Calculated properties

Crystal & Space group & Method & Result \\
\hline
Sc$_{5}$Ge$_{3}$ & #193 & r2SCAN & W$_{adh}$ with a sapphire (0001) substrate from r²SCAN 2.41 J/m² \\
TcSi & #198 & r2SCAN & W$_{adh}$ with a sapphire (0001) substrate from r²SCAN 0.96 J/m²; γ$_{int}$ with α-Al₂O₃(0001) (r2SCAN) 3.46 J/m²; W$_{adh}$/(2γ_film) on a sapphire(0001) substrate calculated with r²SCAN 0.19 \\